With vdW-DF-C09, we obtain for PbBi2S4 in R-3m a CBM effective mass of 0.18 mₑ.
With GGA-PBEsol, we obtain for AgCsO2 in Cmcm (remark: doubtful) a hole effective mass (harmonic mean over directions) of 3.067 mₑ.